DFT results

| Compound | System | Theory | Remark | Result |
|---|---|---|---|---|
| gas-phase reaction Mg(C5Me5)2 → Mg(C5Me5) + C5Me5 | - | ωB97M-V//PBE0-D3(BJ) | not checked against measurements | bond dissociation enthalpy (BDE) at 298 K 321.2 kJ mol⁻¹; ΔG_rxn at 298 K and 1 bar 257 kJ mol⁻¹; ΔG_rxn at 500 K and 1 bar 209 kJ mol⁻¹; ΔG_rxn at 700 K and 1 bar 162 kJ mol⁻¹ |
| gas-phase reaction SeH(NCO) → SeH + NCO | - | ωB97M(2)//PBE0-D3(BJ) | not checked against measurements | bond dissociation enthalpy (BDE) at 298 K 249.6 kJ mol⁻¹ |
| the gas-phase reaction V(CF3)Cl3 → VCl3 + CF3 | - | ωB97M(2)//PBE0-D3(BJ) | - | bond dissociation enthalpy (BDE) at 298 K 172.3 kJ mol⁻¹ |
| gas-phase reaction HfCp2(OMe)2 → HfCp2(OMe) + OMe | - | CCSD(T)//PBE0-D3(BJ) | not checked against measurements | bond dissociation enthalpy (BDE) at 298 K 427.1 kJ mol⁻¹ |
| gas-phase reaction BPh3 → BPh2 + Ph | - | PBE0-D3(BJ) | not checked against measurements | bond dissociation enthalpy (BDE) at 298 K 474.3 kJ mol⁻¹; entropy of reaction at 298 K and 1 bar 217 J/(mol K) |
| gas-phase reaction SnMe3(CH2Ph) → SnMe3 + CH2Ph | - | ωB97M-V//PBE0-D3(BJ) | - | bond dissociation enthalpy (BDE) at 298 K 245.8 kJ mol⁻¹; ΔG_rxn at 298 K and 1 bar 193 kJ mol⁻¹; ΔG_rxn at 500 K and 1 bar 154 kJ mol⁻¹; ΔG_rxn at 700 K and 1 bar 115 kJ mol⁻¹ |
| gas-phase reaction Cu(nacnac)(PEt3) → Cu(nacnac) + PEt3 | nacnac: N,N'-dimethyl-2,4-pentanediiminato | ωB97M(2)//PBE0-D3(BJ) | this method missed its lab check | bond dissociation enthalpy (BDE) at 298 K 162.3 kJ mol⁻¹ |
| gas-phase reaction BFCl2 → BFCl + Cl | - | PBE0-D3(BJ) | not checked against measurements | bond dissociation enthalpy (BDE) at 298 K 497.1 kJ mol⁻¹; entropy of reaction at 298 K and 1 bar 142 J/(mol K) |
| gas-phase reaction BH2(NMe2) → BH(NMe2) + H | - | PBE0-D3(BJ) | not checked against measurements | bond dissociation enthalpy (BDE) at 298 K 426.7 kJ mol⁻¹; entropy of reaction at 298 K and 1 bar 125 J/(mol K) |
| the gas-phase reaction SiH3(iBu) → SiH3 + iBu | - | ωB97M(2)//PBE0-D3(BJ) | - | bond dissociation enthalpy (BDE) at 298 K 361.7 kJ mol⁻¹ |
| gas-phase reaction SiH3Et → SiH2Et + H | - | ωB97M-V//PBE0-D3(BJ) | - | bond dissociation enthalpy (BDE) at 298 K 390.5 kJ mol⁻¹; ΔG_rxn at 298 K and 1 bar 355 kJ mol⁻¹; ΔG_rxn at 500 K and 1 bar 330 kJ mol⁻¹; ΔG_rxn at 700 K and 1 bar 305 kJ mol⁻¹ |
| gas-phase reaction SiMe3(NC4H8) → SiMe2(NC4H8) + Me | NC4H8: pyrrolidino | ωB97M(2)//PBE0-D3(BJ) | - | bond dissociation enthalpy (BDE) at 298 K 385.3 kJ mol⁻¹ |
| gas-phase reaction Sn(iBu)Cl3 → SnCl3 + iBu | - | ωB97M(2)//PBE0-D3(BJ) | - | bond dissociation enthalpy (BDE) at 298 K 289.6 kJ mol⁻¹ |
| gas-phase reaction GeHMe3 → GeMe3 + H | - | PBE0-D3(BJ) | - | bond dissociation enthalpy (BDE) at 298 K 344.9 kJ mol⁻¹; entropy of reaction at 298 K and 1 bar 121 J/(mol K) |
| gas-phase reaction ZnCl(OSiH3) → Zn(OSiH3) + Cl | - | PBE0-D3(BJ) | - | bond dissociation enthalpy (BDE) at 298 K 428.6 kJ mol⁻¹; entropy of reaction at 298 K and 1 bar 133 J/(mol K) |
| gas-phase reaction GaH2(OMe) → GaH(OMe) + H | - | ωB97M-V//PBE0-D3(BJ) | not checked against measurements | bond dissociation enthalpy (BDE) at 298 K 332.6 kJ mol⁻¹; ΔG_rxn at 298 K and 1 bar 297 kJ mol⁻¹; ΔG_rxn at 500 K and 1 bar 273 kJ mol⁻¹; ΔG_rxn at 700 K and 1 bar 248 kJ mol⁻¹ |
| gas-phase reaction MnCp(CO)2(NMe3) → MnCp(CO)2 + NMe3 | - | ωB97M-V//PBE0-D3(BJ) | this method missed its lab check; unsure, as CCSD(T) disagrees; a ground state's spin is unsure | bond dissociation enthalpy (BDE) at 298 K 110.7 kJ mol⁻¹; ΔG_rxn at 298 K and 1 bar 48 kJ mol⁻¹; ΔG_rxn at 500 K and 1 bar 5 kJ mol⁻¹; ΔG_rxn at 700 K and 1 bar -37 kJ mol⁻¹ |
| gas-phase reaction RuCl → Ru + Cl | - | ωB97M-V//PBE0-D3(BJ) | not checked against measurements; unsure, as CCSD(T) disagrees; spin-orbit coupling is treated only roughly | bond dissociation enthalpy (BDE) at 298 K 370.2 kJ mol⁻¹; ΔG_rxn at 298 K and 1 bar 340 kJ mol⁻¹; ΔG_rxn at 500 K and 1 bar 320 kJ mol⁻¹; ΔG_rxn at 700 K and 1 bar 299 kJ mol⁻¹ |
| gas-phase reaction PH2Ph → PH2 + Ph | - | r2SCAN-D4//PBE0-D3(BJ) | not checked against measurements; a structure keeps a stray imaginary mode | bond dissociation enthalpy (BDE) at 298 K 316.0 kJ mol⁻¹ |
| gas-phase reaction SiMe2F2 → SiMeF2 + Me | - | PBE0-D3(BJ) | - | bond dissociation enthalpy (BDE) at 298 K 396.1 kJ mol⁻¹; entropy of reaction at 298 K and 1 bar 169 J/(mol K) |
| the gas-phase reaction ReI → Re + I | - | CCSD(T)//PBE0-D3(BJ) | a ground state's spin is unsure | bond dissociation enthalpy (BDE) at 298 K 186.4 kJ mol⁻¹ |
| the gas-phase reaction MnCp(CO)3 → MnCp(CO)2 + CO | - | PBE0-D3(BJ) | this method missed its lab check; a ground state's spin is unsure | bond dissociation enthalpy (BDE) at 298 K 200.7 kJ mol⁻¹; entropy of reaction at 298 K and 1 bar 169 J/(mol K) |
| gas-phase reaction Zr(NMe2)3(OSiH3) → Zr(NMe2)3 + OSiH3 | - | r2SCAN-D4//PBE0-D3(BJ) | not checked against measurements | bond dissociation enthalpy (BDE) at 298 K 541.7 kJ mol⁻¹ |
| the gas-phase reaction Si(NEt2)(OMe)3 → Si(NEt2)(OMe)2 + OMe | - | ωB97M-V//PBE0-D3(BJ) | not checked against measurements | bond dissociation enthalpy (BDE) at 298 K 514.3 kJ mol⁻¹; ΔG_rxn at 298 K and 1 bar 459 kJ mol⁻¹; ΔG_rxn at 500 K and 1 bar 421 kJ mol⁻¹; ΔG_rxn at 700 K and 1 bar 383 kJ mol⁻¹ |
| the gas-phase reaction ReI3 → ReI2 + I | - | ωB97M(2)//PBE0-D3(BJ) | - | bond dissociation enthalpy (BDE) at 298 K 210.2 kJ mol⁻¹ |
| gas-phase reaction HfF4(AsH3) → HfF4 + AsH3 | - | ωB97M(2)//PBE0-D3(BJ) | not checked against measurements | bond dissociation enthalpy (BDE) at 298 K 33.6 kJ mol⁻¹ |
| gas-phase reaction ReO3H → ReO3 + H | - | ωB97M(2)//PBE0-D3(BJ) | not checked against measurements | bond dissociation enthalpy (BDE) at 298 K 341.4 kJ mol⁻¹ |
| gas-phase reaction TaF5(NMe3) → TaF5 + NMe3 | - | r2SCAN-D4//PBE0-D3(BJ) | not checked against measurements | bond dissociation enthalpy (BDE) at 298 K 129.9 kJ mol⁻¹ |
| gas-phase reaction GaMe2(nPr) → GaMe2 + nPr | - | ωB97M-V//PBE0-D3(BJ) in PySCF | not checked against measurements | bond dissociation enthalpy (BDE) at 298 K 301.6 kJ mol⁻¹ |
| the gas-phase reaction SiH2(NHtBu)2 → SiH(NHtBu)2 + H | - | ωB97M(2)//PBE0-D3(BJ) | - | bond dissociation enthalpy (BDE) at 298 K 394.7 kJ mol⁻¹ |
| gas-phase reaction GeCl(NMe2)3 → Ge(NMe2)3 + Cl | - | ωB97M-V//PBE0-D3(BJ) | - | bond dissociation enthalpy (BDE) at 298 K 414.9 kJ mol⁻¹; ΔG_rxn at 298 K and 1 bar 376 kJ mol⁻¹; ΔG_rxn at 500 K and 1 bar 348 kJ mol⁻¹; ΔG_rxn at 700 K and 1 bar 320 kJ mol⁻¹ |
| gas-phase reaction Sb(OMe)3 → Sb(OMe)2 + OMe | - | PBE0-D3(BJ) | not checked against measurements | bond dissociation enthalpy (BDE) at 298 K 299.1 kJ mol⁻¹; entropy of reaction at 298 K and 1 bar 171 J/(mol K) |